Simulation summary

## Ru(0001)-(2×2) with 0.25 ML of O in hcp sites, Al atom (bonded to 2 C, and to O and Ru of the surface) of intact adsorbed AlMe3, adsorbed at an areal density of 0.99/nm²
r²SCAN+rVV10 results
remark: partly dissociated, with a bond stretched by over 18%; at best metastable, as a reacted form is lower
minimum Al–C bond length: 1.95 Å
maximum bond distance r_max(Al–C): 2.14 Å
distance from adsorbate Al to the bonded surface O atom: 1.86 Å
distance from adsorbate Al to the bonded surface Ru atom: 2.61 Å
height relative to the topmost heavy atom of the surface before adsorption: 1.0 Å